Simulation summary

With HSE06, we obtain for the (100) facet of Ag₂HgGeSe₄ in #121 (slab thickness = 11.8 Å) an ionization potential (IP) of 6.49 eV.